Ba4Zr3O10(001) slab (I4/mmm, #139) | the study of adsorption in HSE06 (starting from r2SCAN's structures) | adsorption energy of F by HSE06: 0.90 eV
NaGdCoWO6 (P21, #4) | r2SCAN meta-GGA | shear modulus: 63 GPa | Young's modulus: 165 GPa